Computed values

At the rev-vdW-DF2 level, SiH3SiHSiH3 adsorbed on Ni/Si-terminated NiSi(111) precovered with 0.6 iPr-dad per nm² (1.54 nm² cell, iPr-dad: 1,4-diisopropyl-1,4-diazabutadiene) shows a d_min(Si_ads-Si_surf) of 2.36 Å, a longest Si-H bond length in the adsorbate of 1.51 Å and a d(Si–Si) in the adsorbate of 2.35 Å.
According to rev-vdW-DF2, SiBr3N(CH3)2 adsorbed on Mo/Si-terminated tetragonal MoSi2(110) (remark: an adsorbate has partly split) has a d_min(Si_ads-Si_surf) of 2.51 Å, a shortest Br–Mo bond length between adsorbate and surface of 2.63 Å, a longest C-N bond length in the adsorbate of 1.47 Å, a N–Si bond length in the adsorbate of 1.74 Å and a longest Si-Br bond length in the adsorbate of 2.84 Å.
At the rev-vdW-DF2 level, adsorbed SiH3SiH2 on the silicon-terminated (111) surface of NiSi2 already bearing 5.2 CH2CHCH2 per square nanometer (slab area 1.15 × 10⁻¹⁴ cm² per cell) (remark: the surface itself rearranges; the layer rearranges into a higher form than its reference, and a lower one may exist; the layer has a lower arrangement that the search missed; the search may have missed a lower arrangement of the layer) shows a d_min(Si_ads-Si_surf) of 2.32 Å, a shortest Si–Ni bond length between adsorbate and surface of 2.67 Å, a shortest H–Ni bond length between adsorbate and surface of 1.66 Å, a longest Si-H bond length in the adsorbate of 1.59 Å and a d(Si–Si) in the adsorbate of 2.37 Å.